Calculations on CrTe2 (space group Pa-3) with SevenNet-0 (machine-learned potential) (remark: doubtful: it includes the strain energy of another functional's geometry) yield an energy relative to the octahedral (1T) structure of 59.52 meV/atom.

With rVV10, we obtain for willemite-II Si3N4 (space group I-43d) (remark: doubtful: it includes the strain energy of another functional's geometry) a formation energy of -1.05 eV per atom. Experiment gives Si3N4 (β, P63) a formation enthalpy of -827.8 kJ/mol.

With PBEsol, we obtain for HgZnCd4Te6 (space group Pm) (ε = +2.25% along [010], all other strain components zero) (remark: doubtful: the gap is so narrow that the bands may be inverted) a hole mass (harmonic mean over directions) of 0.094 m_e.

With HSE06@PBE, we obtain for 2H-WSe2 (under biaxial strain of -0.8% in the (0001) plane) a calculated band gap of 1.28 eV. Experimentally, unstrained WSe2 (layer-type, P63/mmc) has a band gap of 1.2 eV.

With vdW-DF2, we obtain for ZnO (space group P4/nmm) a calculated band gap of 0.00 eV. In experiments on ZnO (phase not stated), the band gap is 3.2 eV (probably optical gap).

Calculations on TaVO4 (space group P-4m2) with HSE06 yield a magnetic moment of 0.33 μB per atom.

Calculations on NbCoPb (space group F-43m) (+4.5% biaxial strain in the (110) plane) with PBEsol yield a density of 10.68 g/cm³, a mean distance to the nearest neighbour of 2.555 Å, a shortest distance from Nb to its first shell of neighbours of 2.524 Å, a longest distance from Nb to its first shell of neighbours of 2.735 Å and a strain normal to the (110) plane of -4.235 %.

With GFN1-xTB (tight binding), we obtain for ordered Si0.5Sn0.5 (space group C2/m) a shear modulus (Hill average) of 24.81 GPa, a Young's modulus (Hill average) of 66.18 GPa, a Poisson's ratio (Hill average) of 0.334, a Vickers hardness (empirical estimate) of 3.747 GPa, a longitudinal speed of sound in a polycrystal of 4.685 km/s and a transverse speed of sound in a polycrystal of 2.341 km/s.

Calculations on TiZrBa2O6 (space group P4mm) (input geometry with Cm symmetry) with PBE yield a static dielectric constant of 73.7.

Calculations on MgSiN2 (space group R-3m) with PBE yield an energy relative to the Pna21 structure of 280.9 meV/atom.

With PBE, we obtain for rocksalt ScN (space group Fm-3m) a Poisson's ratio (Hill average) of 0.191, a longitudinal speed of sound in a polycrystal of 9.767 km/s, a transverse speed of sound in a polycrystal of 6.035 km/s and an elastic Debye temperature of 877.9 K. When ScN (Fm-3m) is measured, the Debye temperature is 721 K.

With MACE-MPA-0 (machine-learned potential), we obtain for NiPt5Ge3Si (space group Amm2) (-2% uniaxial deformation along [100]) an energy relative to the unstrained cell of 4.214 meV/atom and a uniaxial stress, positive in tension of -4.330 GPa.

With PBEsol, we obtain for ZrTiN2 (space group P2/m) a calculated band gap of 0.00 eV.

With r²SCAN, we obtain for a two-dimensional structure of PtSe2 an electron affinity of 4.37 eV.

With SevenNet-l3i5+D3(BJ) (machine-learned potential), we obtain for TiSiO4 (space group P2) (remark: without LO-TO splitting) a highest zone-center phonon of 1067 cm⁻¹.

With LDA, we obtain for α-Sr3P2O8 (space group R-3m) (under biaxial strain of -0.8% in the (0001) plane) a calculated smallest direct gap of 5.941 eV.